DFT results

When an aluminum atom occupying a silicon lattice site neighboring an oxygen vacancy defect (AlSi–VO) in zircon-type hafnium silicate (defect charge 0, Cs point symmetry) is calculated with DFT-r2SCAN, the mean distance from Al to 3 O neighbours (for the defect's Al) is 1.720 Å and the net spin moment is 1 μB. We ran RPBE at r2SCAN's lattice on an aluminum atom occupying an yttrium lattice site neighboring a nitrogen atom occupying an oxygen lattice site (AlY–NO) in cubic yttrium oxide in No. 206 (charge state -1, C1 symmetry) and found that its mean distance from Al to 3 O neighbours (for the defect's Al) is 1.906 Å and its bond length N-Al (at the defect) is 1.922 Å.